Compound & System & Method & Remark & Mean initial-state O 1s binding-energy shift (relative to the same atoms without the defect) [eV] \\
\hline
amorphous indium gallium oxide with an atomic In:Ga ratio of 1:1 & 11 O atoms (those within 4 Å of the defect) at an O vacancy (charge +2; the missing O was bonded to 3 In and 1 Ga; nearest metals In at 2.3 Å, Ga at 2.4 Å, In at 2.6 Å, In at 2.8 Å and In at 3.8 Å) & DFT (r2SCAN) & not checked against measurements; a learned potential made the glass; without the cell's charged background, about 0.2 eV higher per unit of positive charge & 0.24 \\
non-crystalline In–Ga–Zn oxide with [In]:[Ga]:[Zn] = 2:1:1 & 13 O atoms (those within 4 Å of the defect) at an O vacancy (charge +2; the missing O was bonded to 1 In, 2 Ga and 1 Zn; nearest metals In at 1.9 Å, Ga at 2.2 Å, Zn at 2.2 Å, Ga at 2.3 Å and Zn at 2.9 Å) & DFT (r2SCAN) & not checked against measurements; a learned potential made the glass; without the cell's charged background, about 0.2 eV higher per unit of positive charge & 0.28 \\